| compound | symmetry | case | functional | remark | density of states within about 0.2 eV of the Fermi level [states/eV per atom] |
|---|---|---|---|---|---|
| hcp Cd (0001) surface | P6₃/mmc | 11.3 Å slab | PBE | doubtful | 0.197 |
| Ti₂VN₃ | I4/mmm | - | PBEsol | - | 0.546 |